Relaxed structures from a DFT study of Ta at the coincidence interface of Rh(111) with two sheets of graphene

They can include metastable forms and reference structures, such as a clean host or a free molecule. Learned potentials proposed many of the starting structures, and made any amorphous part.

A periodic cell (Rh107Ta), relaxed in r2SCAN+rVV10:
108
Lattice="11.362 0 0 0 11.362 0 0 0 11.362" pbc="T T T"
Rh 3.789 0.001 0.001
Ta 7.574 0 0
Rh 11.359 -0.001 -0.001
Rh 1.893 1.893 0
Rh 5.679 1.895 -0.001
Rh 9.469 1.894 0
Rh 0.022 3.809 0
Rh 3.765 3.81 0
Rh 7.574 3.784 0.001
Rh 1.893 5.681 0
Rh 5.681 5.68 0
Rh 9.467 5.681 0
Rh 0.022 7.552 0.001
Rh 3.765 7.552 0
Rh 7.574 7.578 0
Rh 1.893 9.468 0
Rh 5.679 9.467 0
Rh 9.469 9.467 0.001
Rh 1.893 0 1.893
Rh 5.679 0 1.895
Rh 9.47 -0.001 1.895
Rh -0.001 1.894 1.895
Rh 3.788 1.895 1.895
Rh 7.574 1.895 1.895
Rh 1.893 3.786 1.899
Rh 5.679 3.787 1.895
Rh 9.469 3.787 1.895
Rh 3.788 5.68 1.899
Rh 7.574 5.681 1.893
Rh 11.361 5.681 1.899
Rh 1.893 7.576 1.899
Rh 5.679 7.575 1.895
Rh 9.469 7.575 1.895
Rh -0.001 9.467 1.895
Rh 3.787 9.467 1.895
Rh 7.574 9.466 1.895
Rh 0.021 0 3.81
Rh 3.765 0 3.81
Rh 7.574 0 3.785
Rh 1.893 1.899 3.786
Rh 5.679 1.895 3.787
Rh 9.469 1.894 3.787
Rh 3.788 3.786 3.786
Rh 7.574 3.809 3.81
Rh 11.36 3.785 3.786
Rh 1.893 5.681 3.79
Rh 5.675 5.681 3.786
Rh 9.473 5.681 3.787
Rh 3.788 7.576 3.786
Rh 7.574 7.552 3.81
Rh 11.36 7.576 3.786
Rh 1.893 9.463 3.787
Rh 5.68 9.467 3.787
Rh 9.469 9.468 3.787
Rh 1.893 0 5.681
Rh 5.681 0 5.681
Rh 9.467 0 5.681
Rh 3.788 1.899 5.681
Rh 7.574 1.893 5.681
Rh 11.361 1.899 5.681
Rh 1.893 3.789 5.681
Rh 5.675 3.786 5.681
Rh 9.473 3.786 5.681
Rh 0.002 5.681 5.681
Rh 3.784 5.681 5.681
Rh 7.574 5.681 5.681
Rh 1.893 7.572 5.681
Rh 5.675 7.575 5.681
Rh 9.473 7.575 5.681
Rh 3.788 9.463 5.681
Rh 7.574 9.468 5.681
Rh 11.361 9.463 5.681
Rh 0.021 0 7.553
Rh 3.765 -0.001 7.553
Rh 7.574 0 7.577
Rh 1.893 1.899 7.576
Rh 5.679 1.894 7.575
Rh 9.469 1.895 7.575
Rh 3.788 3.786 7.576
Rh 7.574 3.81 7.553
Rh 11.36 3.786 7.576
Rh 1.893 5.681 7.572
Rh 5.675 5.681 7.575
Rh 9.473 5.68 7.576
Rh 3.788 7.576 7.576
Rh 7.574 7.552 7.553
Rh 11.36 7.576 7.576
Rh 1.893 9.463 7.576
Rh 5.679 9.467 7.575
Rh 9.469 9.467 7.575
Rh 1.893 0 9.469
Rh 5.678 0 9.467
Rh 9.47 0 9.467
Rh -0.001 1.895 9.467
Rh 3.787 1.894 9.467
Rh 7.574 1.895 9.467
Rh 1.893 3.786 9.463
Rh 5.679 3.787 9.467
Rh 9.469 3.787 9.467
Rh 3.788 5.681 9.463
Rh 7.574 5.681 9.469
Rh 11.36 5.681 9.463
Rh 1.893 7.576 9.463
Rh 5.679 7.575 9.467
Rh 9.469 7.575 9.467
Rh -0.001 9.467 9.467
Rh 3.787 9.467 9.467
Rh 7.574 9.467 9.467

A periodic cell (Rh108Ta), relaxed in r2SCAN+rVV10:
109
Lattice="11.362 0 0 0 11.362 0 0 0 11.362" pbc="T T T"
Rh 7.663 9.475 1.501
Rh 3.704 9.475 1.679
Rh 7.594 1.95 1.821
Rh 7.594 5.639 1.821
Rh 1.901 0.019 1.877
Rh 9.486 0.018 1.876
Rh 0.025 1.911 1.867
Rh 3.797 1.922 1.867
Rh 1.906 3.794 1.881
Rh 5.689 3.795 1.874
Rh 9.496 3.795 1.873
Rh 0.024 5.676 1.867
Rh 3.797 5.667 1.867
Rh 1.901 7.569 1.877
Rh 5.703 7.627 1.935
Rh 9.487 7.571 1.876
Rh 0.03 9.476 1.871
Rh 5.703 11.323 1.934
Rh 0.03 0.024 3.783
Rh 3.704 0.214 3.78
Rh 7.664 0.395 3.782
Rh 1.86 1.937 3.782
Rh 5.665 1.949 3.783
Rh 9.587 1.961 3.781
Rh 0.029 3.794 3.781
Rh 3.786 3.794 3.782
Rh 7.603 3.795 3.782
Rh 5.664 5.64 3.783
Rh 9.587 5.627 3.782
Rh 1.859 5.65 3.783
Rh 7.664 7.193 3.782
Rh 3.703 7.374 3.783
Rh 0.031 7.564 3.781
Rh 1.922 9.475 3.782
Rh 4.867 9.475 3.78
Ta 7.13 9.475 3.785
Rh 9.645 9.474 3.782
Rh 5.704 7.628 5.629
Rh 5.703 11.322 5.63
Rh 1.902 0.018 5.687
Rh 9.485 0.019 5.686
Rh 0.025 1.912 5.696
Rh 3.796 1.921 5.697
Rh 7.593 1.949 5.743
Rh 1.906 3.794 5.683
Rh 5.69 3.794 5.689
Rh 9.497 3.794 5.691
Rh 7.593 5.638 5.743
Rh 0.024 5.676 5.697
Rh 3.797 5.666 5.697
Rh 1.901 7.569 5.688
Rh 9.486 7.57 5.687
Rh 0.03 9.475 5.692
Rh 3.706 9.474 5.883
Rh 7.664 9.475 6.066
Rh 0.025 0.026 7.58
Rh 3.796 0.029 7.59
Rh 7.594 0.075 7.619
Rh 1.912 1.909 7.577
Rh 5.684 1.907 7.576
Rh 9.496 1.914 7.582
Rh 0.023 3.794 7.582
Rh 3.803 3.794 7.569
Rh 7.587 3.793 7.586
Rh 1.912 5.679 7.577
Rh 5.685 5.681 7.576
Rh 9.496 5.674 7.583
Rh 7.593 7.513 7.618
Rh 0.024 7.562 7.581
Rh 3.797 7.559 7.59
Rh 1.861 9.475 7.605
Rh 5.663 9.476 7.618
Rh 9.587 9.475 7.631
Rh 1.906 0.016 9.463
Rh 5.69 0.02 9.463
Rh 9.496 0.022 9.463
Rh 0.021 1.913 9.463
Rh 3.804 1.9 9.463
Rh 7.587 1.917 9.463
Rh 1.924 3.795 9.463
Rh 5.691 3.795 9.463
Rh 9.481 3.793 9.463
Rh 0.023 5.674 9.463
Rh 3.803 5.688 9.462
Rh 7.587 5.671 9.463
Rh 1.906 7.572 9.463
Rh 5.691 7.568 9.463
Rh 9.496 7.565 9.463
Rh 0.029 9.475 9.463
Rh 3.786 9.474 9.463
Rh 7.603 9.476 9.463
Rh 0.025 0.027 11.344
Rh 3.796 0.028 11.336
Rh 7.593 0.074 11.308
Rh 1.912 1.909 11.348
Rh 5.686 1.908 11.35
Rh 9.495 1.914 11.344
Rh 0.022 3.794 11.344
Rh 7.588 3.794 11.339
Rh 1.913 5.68 11.349
Rh 5.686 5.681 11.349
Rh 9.496 5.674 11.342
Rh 7.592 7.515 11.307
Rh 0.025 7.561 11.345
Rh 3.797 7.559 11.336
Rh 1.86 9.476 11.319
Rh 5.665 9.476 11.308
Rh 9.587 9.474 11.296
Rh 3.803 3.795 11.357

A periodic cell (C64Rh90Ta), relaxed in r2SCAN+rVV10 with the first 45 atoms held:
155
Lattice="9.3746 2.3196 0 -6.6962 6.9589 0 0 0 22.1977" pbc="T T T"
C -3.356 3.497 15.655
C 5.347 3.485 15.655
C 4 3.873 15.656
C 6.356 4.457 15.656
C 3.663 5.233 15.655
C 4.673 6.205 15.656
C 5.68 2.144 15.91
C 3.005 2.914 15.913
C 7.684 4.075 15.913
C -2.361 4.456 15.91
C 2.336 5.615 15.91
C 4.34 7.546 15.913
C 4.676 1.186 16.094
C 3.344 1.572 16.113
C 7.012 1.767 16.105
C -0.698 2.72 16.113
C 8.012 2.727 16.094
C 1.674 3.304 16.094
C -1.03 4.066 16.094
C 1.343 4.65 16.105
C -2.7 5.798 16.105
C -4.032 6.185 16.094
C 2.008 6.963 16.094
C 3.008 7.923 16.113
C 2.346 0.584 16.37
C 0.992 0.979 16.419
C 0.657 2.349 16.37
C 9.347 2.323 16.37
C -0.012 5.023 16.354
C -0.347 6.391 16.391
C -1.7 6.785 16.354
C 0.67 7.366 16.354
Rh 0.968 2.531 18.628
Rh 9.034 2.502 18.628
Rh -0.329 4.842 18.623
Rh -4.348 7.182 18.628
Rh -1.699 7.15 18.623
Rh 0.985 7.182 18.623
Rh -1.703 2.513 18.7
Rh 3.668 2.546 18.7
Rh 6.334 2.536 18.697
Rh -3.027 4.827 18.697
Rh 5.01 4.845 18.724
Rh 2.348 4.853 18.697
Rh 3.69 7.157 18.7
Rh 0.991 0.981 0.806
Rh 3.678 0.98 0.803
Rh -3.03 3.297 0.808
Rh -0.349 3.303 0.803
Rh 2.332 3.3 0.811
Rh 5.011 3.298 0.803
Rh 7.687 3.298 0.809
Rh -4.366 5.62 0.811
Rh -1.685 5.618 0.802
Rh 0.993 5.618 0.797
Rh 3.669 5.616 0.803
Rh -0.346 7.938 0.801
Rh 2.327 7.933 0.806
Rh -1.681 2.522 3.006
Rh 0.993 2.524 3.006
Rh 3.666 2.529 3.006
Rh 6.35 2.525 3.001
Rh 9.032 2.526 3.006
Rh -3.025 4.85 3.004
Rh 2.326 4.842 3.001
Rh -0.363 4.851 2.981
Rh 5.022 4.854 2.98
Rh -4.366 7.152 2.987
Rh -1.689 7.172 3.002
Rh 0.993 7.162 3
Rh 3.669 7.164 3.006
Rh -0.342 1.757 5.2
Rh 2.332 1.761 5.197
Rh 5.003 1.76 5.199
Rh -1.692 4.069 5.202
Rh 0.993 4.074 5.194
Rh 3.667 4.074 5.198
Rh 6.348 4.075 5.207
Rh -5.703 6.391 5.207
Rh -3.02 6.393 5.202
Rh -0.349 6.393 5.206
Rh 2.33 6.386 5.199
Rh 5.008 6.397 5.204
Rh 0.99 8.712 5.205
Rh 0.993 0.992 7.369
Rh 3.662 0.989 7.369
Rh -3.055 3.296 7.372
Rh -0.338 3.304 7.369
Rh 4.999 3.297 7.377
Rh 7.716 3.304 7.367
Rh -4.356 5.644 7.368
Rh -1.673 5.596 7.368
Rh 1.001 5.611 7.374
Rh 3.669 5.608 7.375
Rh 2.319 7.914 7.365
Rh -0.364 7.965 7.368
Ta 2.331 3.299 7.458
Rh -1.702 2.524 9.515
Rh 6.372 2.526 9.521
Rh 9.025 2.506 9.517
Rh -0.348 4.838 9.527
Rh -3.029 4.855 9.507
Rh -4.364 7.18 9.528
Rh -1.674 7.155 9.505
Rh 0.98 7.172 9.513
Rh 3.672 7.183 9.515
Rh 0.978 2.519 9.561
Rh 3.677 2.518 9.566
Rh 2.323 4.847 9.566
Rh 4.998 4.845 9.55
C -3.38 3.545 12.544
C 5.322 3.538 12.533
C 4.987 4.896 12.469
C 3.644 5.284 12.539
C -1.708 1.803 12.612
C 4.317 2.572 12.614
C 2.977 2.962 12.631
C -2.041 3.158 12.616
C 6.66 3.153 12.601
C 2.64 4.318 12.616
C -3.715 4.897 12.626
C -5.057 5.283 12.63
C 3.31 6.637 12.612
C -0.036 0.063 12.703
C 2.309 0.642 12.724
C 4.652 1.223 12.743
C -0.371 1.417 12.69
C 6.993 1.803 12.73
C 1.974 1.996 12.709
C 0.634 2.384 12.714
C -1.04 4.123 12.748
C 1.304 4.704 12.748
C -5.392 6.634 12.705
C 1.973 7.022 12.735
C 1.637 8.375 12.74
C 0.3 3.737 12.758
C -1.375 5.475 12.813
C -2.713 5.86 12.756
C 0.969 6.056 12.803
C -3.048 7.214 12.764
C -0.706 7.796 12.8
C -0.37 6.443 12.859
Rh -0.339 1.75 20.843
Rh 2.325 1.747 20.843
Rh 5.011 1.739 20.832
Rh -1.68 4.08 20.835
Rh 0.986 4.059 20.824
Rh 3.661 4.065 20.842
Rh 6.361 4.069 20.842
Rh -5.706 6.4 20.843
Rh -3.031 6.4 20.826
Rh -0.349 6.393 20.824
Rh 2.317 6.397 20.832
Rh 5.008 6.407 20.845
Rh 1.005 8.713 20.825

A periodic cell (C64Rh90Ta), relaxed in r2SCAN+rVV10 with the first 45 atoms held:
155
Lattice="9.3746 2.3196 0 -6.6962 6.9589 0 0 0 22.1977" pbc="T T T"
C -3.356 3.497 15.655
C 5.347 3.485 15.655
C 4 3.873 15.656
C 6.356 4.457 15.656
C 3.663 5.233 15.655
C 4.673 6.205 15.656
C 5.68 2.144 15.91
C 3.005 2.914 15.913
C 7.684 4.075 15.913
C -2.361 4.456 15.91
C 2.336 5.615 15.91
C 4.34 7.546 15.913
C 4.676 1.186 16.094
C 3.344 1.572 16.113
C 7.012 1.767 16.105
C -0.698 2.72 16.113
C 8.012 2.727 16.094
C 1.674 3.304 16.094
C -1.03 4.066 16.094
C 1.343 4.65 16.105
C -2.7 5.798 16.105
C -4.032 6.185 16.094
C 2.008 6.963 16.094
C 3.008 7.923 16.113
C 2.346 0.584 16.37
C 0.992 0.979 16.419
C 0.657 2.349 16.37
C 9.347 2.323 16.37
C -0.012 5.023 16.354
C -0.347 6.391 16.391
C -1.7 6.785 16.354
C 0.67 7.366 16.354
Rh 0.968 2.531 18.628
Rh 9.034 2.502 18.628
Rh -0.329 4.842 18.623
Rh -4.348 7.182 18.628
Rh -1.699 7.15 18.623
Rh 0.985 7.182 18.623
Rh -1.703 2.513 18.7
Rh 3.668 2.546 18.7
Rh 6.334 2.536 18.697
Rh -3.027 4.827 18.697
Rh 5.01 4.845 18.724
Rh 2.348 4.853 18.697
Rh 3.69 7.157 18.7
Rh 0.992 0.978 0.81
Rh 3.675 0.979 0.802
Rh -3.03 3.299 0.803
Rh -0.351 3.302 0.808
Rh 2.333 3.297 0.805
Rh 5.012 3.299 0.809
Rh 7.686 3.296 0.806
Rh -4.366 5.616 0.809
Rh -1.689 5.62 0.801
Rh 0.994 5.617 0.802
Rh 3.672 5.616 0.802
Rh -0.345 7.939 0.797
Rh 2.328 7.933 0.806
Rh -1.672 2.531 2.985
Rh 0.995 2.523 3.007
Rh 3.67 2.526 3.005
Rh 6.35 2.525 3.001
Rh 9.028 2.527 3.006
Rh -3.028 4.845 3.002
Rh -0.35 4.844 3.002
Rh 5.007 4.842 2.999
Rh 2.313 4.852 2.981
Rh -4.364 7.167 3.006
Rh -1.687 7.151 2.98
Rh 0.991 7.169 3.001
Rh 3.67 7.165 3.005
Rh -0.349 1.755 5.207
Rh 2.338 1.758 5.201
Rh 5.01 1.758 5.195
Rh -1.69 4.078 5.203
Rh 0.988 4.071 5.201
Rh 3.673 4.072 5.197
Rh 6.344 4.072 5.196
Rh -5.704 6.391 5.208
Rh -3.024 6.391 5.205
Rh -0.343 6.392 5.203
Rh 2.329 6.392 5.206
Rh 5.009 6.384 5.199
Rh 0.984 8.716 5.198
Rh 1.019 0.983 7.362
Rh 3.671 0.992 7.371
Rh -3.03 3.288 7.374
Rh -0.375 3.296 7.365
Rh 2.341 3.303 7.371
Rh 7.678 3.295 7.372
Rh -4.378 5.593 7.368
Rh -1.677 5.643 7.368
Rh 1.008 5.595 7.368
Rh 3.679 5.611 7.377
Rh -0.357 7.948 7.372
Rh 2.315 7.962 7.365
Ta 5.009 3.299 7.46
Rh -1.693 2.523 9.533
Rh 0.969 2.519 9.511
Rh 9.047 2.524 9.517
Rh -0.354 4.844 9.502
Rh 2.328 4.83 9.534
Rh -3.023 4.869 9.512
Rh 1.001 7.145 9.505
Rh -4.372 7.154 9.515
Rh -1.682 7.177 9.526
Rh 3.653 7.177 9.524
Rh 3.664 2.52 9.566
Rh 6.364 2.516 9.563
Rh 5.011 4.857 9.574
C 5.057 4.931 12.487
C 3.714 5.319 12.541
C -1.639 1.838 12.629
C 4.386 2.607 12.619
C 3.047 2.997 12.614
C -1.972 3.193 12.624
C 6.73 3.188 12.624
C -3.311 3.58 12.554
C 5.391 3.574 12.553
C 2.709 4.353 12.601
C -3.645 4.932 12.626
C -4.987 5.319 12.629
C 3.38 6.673 12.61
C 0.034 0.098 12.704
C 2.379 0.677 12.709
C -0.301 1.452 12.694
C 7.063 1.838 12.742
C 2.044 2.031 12.685
C 0.704 2.419 12.697
C 0.37 3.773 12.741
C -0.97 4.159 12.743
C 1.374 4.74 12.726
C -5.322 6.67 12.697
C 2.043 7.058 12.73
C 1.707 8.411 12.743
C 4.722 1.258 12.75
C -1.304 5.51 12.81
C -2.643 5.896 12.754
C 1.039 6.092 12.793
C -2.978 7.249 12.759
C -0.636 7.831 12.808
C -0.3 6.478 12.856
Rh 2.325 1.746 20.842
Rh 5.012 1.739 20.834
Rh -0.338 1.751 20.843
Rh -1.675 4.084 20.835
Rh 0.983 4.058 20.825
Rh 3.661 4.063 20.843
Rh 6.36 4.068 20.843
Rh -5.707 6.402 20.844
Rh -3.034 6.401 20.823
Rh -0.345 6.389 20.826
Rh 2.317 6.397 20.832
Rh 5.007 6.404 20.841
Rh 1.006 8.713 20.823

A periodic cell (C64Rh90Ta), relaxed in r2SCAN+rVV10 with the first 45 atoms held:
155
Lattice="9.3746 2.3196 0 -6.6962 6.9589 0 0 0 22.1977" pbc="T T T"
C -3.356 3.497 15.655
C 5.347 3.485 15.655
C 4 3.873 15.656
C 6.356 4.457 15.656
C 3.663 5.233 15.655
C 4.673 6.205 15.656
C 5.68 2.144 15.91
C 3.005 2.914 15.913
C 7.684 4.075 15.913
C -2.361 4.456 15.91
C 2.336 5.615 15.91
C 4.34 7.546 15.913
C 4.676 1.186 16.094
C 3.344 1.572 16.113
C 7.012 1.767 16.105
C -0.698 2.72 16.113
C 8.012 2.727 16.094
C 1.674 3.304 16.094
C -1.03 4.066 16.094
C 1.343 4.65 16.105
C -2.7 5.798 16.105
C -4.032 6.185 16.094
C 2.008 6.963 16.094
C 3.008 7.923 16.113
C 2.346 0.584 16.37
C 0.992 0.979 16.419
C 0.657 2.349 16.37
C 9.347 2.323 16.37
C -0.012 5.023 16.354
C -0.347 6.391 16.391
C -1.7 6.785 16.354
C 0.67 7.366 16.354
Rh 0.968 2.531 18.628
Rh 9.034 2.502 18.628
Rh -0.329 4.842 18.623
Rh -4.348 7.182 18.628
Rh -1.699 7.15 18.623
Rh 0.985 7.182 18.623
Rh -1.703 2.513 18.7
Rh 3.668 2.546 18.7
Rh 6.334 2.536 18.697
Rh -3.027 4.827 18.697
Rh 5.01 4.845 18.724
Rh 2.348 4.853 18.697
Rh 3.69 7.157 18.7
Rh 0.992 0.981 0.806
Rh 3.676 0.979 0.806
Rh -3.028 3.298 0.803
Rh -0.35 3.305 0.808
Rh 2.331 3.299 0.805
Rh 5.011 3.3 0.806
Rh 7.685 3.301 0.805
Rh -4.363 5.616 0.811
Rh -1.687 5.62 0.797
Rh 0.988 5.618 0.797
Rh 3.667 5.614 0.807
Rh -0.348 7.938 0.801
Rh 2.326 7.936 0.807
Rh -1.684 2.524 3.005
Rh 0.988 2.527 3.006
Rh 3.664 2.529 3.005
Rh 6.352 2.524 3.001
Rh 9.029 2.512 2.986
Rh -0.352 4.843 3
Rh 5.012 4.846 3
Rh -3.04 4.858 2.982
Rh 2.339 4.854 2.981
Rh -4.37 7.173 3.007
Rh -1.69 7.166 3
Rh 0.989 7.162 3.001
Rh 3.67 7.169 3.008
Rh -0.351 1.76 5.197
Rh 2.323 1.762 5.2
Rh 5.007 1.756 5.207
Rh -1.688 4.073 5.195
Rh 0.986 4.075 5.194
Rh 3.669 4.078 5.207
Rh 6.352 4.077 5.199
Rh -5.701 6.394 5.204
Rh -3.029 6.394 5.205
Rh -0.351 6.387 5.198
Rh 2.327 6.399 5.203
Rh 5.004 6.389 5.202
Rh 0.989 8.711 5.204
Rh 0.981 0.989 7.365
Rh 3.651 1.006 7.364
Rh -3.02 3.305 7.374
Rh 2.318 3.296 7.373
Rh 5.036 3.307 7.37
Rh 7.687 3.314 7.372
Rh -4.354 5.598 7.367
Rh -1.683 5.613 7.372
Rh 0.988 5.609 7.372
Rh 3.641 5.618 7.371
Rh -0.362 7.917 7.368
Rh 2.34 7.966 7.364
Ta -0.35 3.3 7.455
Rh 3.684 2.527 9.523
Rh 6.35 2.507 9.52
Rh 9.032 2.533 9.528
Rh 2.31 4.838 9.533
Rh 4.989 4.846 9.529
Rh -3.025 4.85 9.531
Rh -4.357 7.161 9.508
Rh -1.698 7.181 9.512
Rh 0.995 7.177 9.505
Rh 3.663 7.169 9.509
Rh -1.698 2.525 9.563
Rh 0.99 2.521 9.562
Rh -0.356 4.853 9.559
C 5.295 3.543 12.53
C 4.96 4.9 12.475
C 3.617 5.288 12.544
C -1.735 1.807 12.624
C 4.29 2.576 12.603
C 2.95 2.966 12.621
C -2.068 3.162 12.625
C 6.634 3.157 12.601
C -3.406 3.549 12.55
C 2.613 4.322 12.614
C -3.742 4.901 12.63
C -5.084 5.287 12.638
C 3.284 6.641 12.622
C -0.063 0.067 12.714
C 2.282 0.646 12.719
C 4.625 1.227 12.735
C -0.397 1.421 12.705
C 6.967 1.807 12.727
C 1.947 2 12.702
C 0.608 2.388 12.721
C 1.278 4.708 12.749
C -5.419 6.638 12.71
C 1.946 7.026 12.741
C 1.61 8.379 12.746
C 0.273 3.741 12.764
C -1.066 4.127 12.757
C -1.401 5.479 12.815
C -2.739 5.865 12.756
C 0.943 6.06 12.804
C -3.075 7.218 12.758
C -0.733 7.8 12.793
C -0.397 6.447 12.856
Rh 2.324 1.747 20.842
Rh 5.011 1.739 20.834
Rh -0.339 1.75 20.843
Rh -1.677 4.08 20.833
Rh 0.986 4.061 20.824
Rh 3.661 4.066 20.841
Rh 6.361 4.067 20.842
Rh -5.705 6.399 20.846
Rh -3.037 6.403 20.823
Rh -0.349 6.393 20.823
Rh 2.318 6.401 20.836
Rh 5.003 6.404 20.845
Rh 1.005 8.712 20.823

A periodic cell (C64Rh90Ta), relaxed in r2SCAN+rVV10 with the first 45 atoms held:
155
Lattice="9.3746 2.3196 0 -6.6962 6.9589 0 0 0 22.1977" pbc="T T T"
C -3.356 3.497 15.655
C 5.347 3.485 15.655
C 4 3.873 15.656
C 6.356 4.457 15.656
C 3.663 5.233 15.655
C 4.673 6.205 15.656
C 5.68 2.144 15.91
C 3.005 2.914 15.913
C 7.684 4.075 15.913
C -2.361 4.456 15.91
C 2.336 5.615 15.91
C 4.34 7.546 15.913
C 4.676 1.186 16.094
C 3.344 1.572 16.113
C 7.012 1.767 16.105
C -0.698 2.72 16.113
C 8.012 2.727 16.094
C 1.674 3.304 16.094
C -1.03 4.066 16.094
C 1.343 4.65 16.105
C -2.7 5.798 16.105
C -4.032 6.185 16.094
C 2.008 6.963 16.094
C 3.008 7.923 16.113
C 2.346 0.584 16.37
C 0.992 0.979 16.419
C 0.657 2.349 16.37
C 9.347 2.323 16.37
C -0.012 5.023 16.354
C -0.347 6.391 16.391
C -1.7 6.785 16.354
C 0.67 7.366 16.354
Rh 0.968 2.531 18.628
Rh 9.034 2.502 18.628
Rh -0.329 4.842 18.623
Rh -4.348 7.182 18.628
Rh -1.699 7.15 18.623
Rh 0.985 7.182 18.623
Rh -1.703 2.513 18.7
Rh 3.668 2.546 18.7
Rh 6.334 2.536 18.697
Rh -3.027 4.827 18.697
Rh 5.01 4.845 18.724
Rh 2.348 4.853 18.697
Rh 3.69 7.157 18.7
Rh 0.991 0.978 0.811
Rh 3.676 0.976 0.802
Rh -3.026 3.298 0.808
Rh -0.349 3.304 0.802
Rh 2.329 3.299 0.805
Rh 5.009 3.297 0.807
Rh 7.687 3.296 0.805
Rh -4.364 5.617 0.805
Rh -1.687 5.618 0.799
Rh 0.99 5.617 0.8
Rh 3.669 5.618 0.807
Rh -0.347 7.936 0.8
Rh 2.326 7.933 0.802
Rh -1.7 2.529 2.985
Rh 0.988 2.521 3.006
Rh 3.678 2.533 2.985
Rh 6.355 2.521 3.002
Rh 9.031 2.525 3.006
Rh -0.351 4.841 2.999
Rh 2.323 4.84 3.001
Rh 5.008 4.844 3.001
Rh -3.028 4.852 3.002
Rh -4.369 7.168 3.006
Rh -1.69 7.168 3
Rh 0.995 7.164 3
Rh 3.672 7.152 2.985
Rh -0.348 1.75 5.197
Rh 2.326 1.752 5.197
Rh 5.008 1.754 5.206
Rh -1.691 4.071 5.205
Rh 0.988 4.066 5.197
Rh 3.667 4.078 5.203
Rh 6.342 4.068 5.202
Rh -5.705 6.395 5.197
Rh -3.032 6.396 5.197
Rh -0.349 6.391 5.205
Rh 2.331 6.39 5.205
Rh 5.013 6.39 5.202
Rh 0.996 8.712 5.197
Rh 3.658 0.974 7.37
Rh -3.014 3.275 7.37
Rh -0.341 3.291 7.369
Rh 2.327 3.287 7.369
Rh 4.98 3.298 7.369
Rh 7.696 3.304 7.37
Rh -4.377 5.625 7.37
Rh -1.707 5.64 7.366
Rh 0.98 5.591 7.366
Rh 3.681 5.642 7.37
Rh -0.321 7.942 7.366
Rh 2.331 7.949 7.37
Ta 0.99 0.978 7.454
Rh -1.681 2.518 9.535
Rh 3.657 2.519 9.533
Rh 6.337 2.517 9.51
Rh -3.019 4.84 9.51
Rh 5.006 4.842 9.523
Rh -0.366 4.857 9.512
Rh 2.326 4.853 9.51
Rh 0.985 7.142 9.512
Rh -1.67 7.17 9.513
Rh 3.668 7.173 9.534
Rh 0.983 2.529 9.56
Rh 9.022 2.516 9.56
Rh -4.362 7.163 9.561
C 5.345 3.465 12.548
C 5.01 4.822 12.481
C 3.667 5.21 12.546
C 6.017 5.791 12.543
C 4.34 2.499 12.62
C 3 2.889 12.636
C -2.018 3.083 12.617
C 6.683 3.079 12.623
C 7.689 4.048 12.636
C 2.664 4.244 12.622
C -3.692 4.823 12.615
C 3.333 6.564 12.616
C 4.34 7.53 12.63
C -0.348 1.343 12.719
C 1.997 1.923 12.718
C 0.658 2.31 12.731
C -1.016 4.049 12.74
C 1.328 4.631 12.743
C -2.69 5.787 12.737
C -5.369 6.561 12.714
C 1.996 6.948 12.741
C -4.364 7.528 12.726
C -2.021 8.108 12.741
C 0.32 8.688 12.744
C 2.665 9.268 12.73
C 0.323 3.663 12.757
C -1.351 5.401 12.796
C 0.992 5.983 12.8
C -3.025 7.14 12.753
C -0.683 7.721 12.8
C 1.66 8.301 12.757
C -0.347 6.368 12.851
Rh -0.34 1.749 20.843
Rh 2.324 1.747 20.843
Rh 5.012 1.74 20.832
Rh -1.678 4.08 20.832
Rh 0.986 4.059 20.823
Rh 3.661 4.067 20.845
Rh 6.357 4.066 20.845
Rh -5.706 6.401 20.843
Rh -3.034 6.403 20.823
Rh -0.348 6.392 20.825
Rh 2.318 6.396 20.832
Rh 5.01 6.401 20.845
Rh 1.005 8.712 20.823
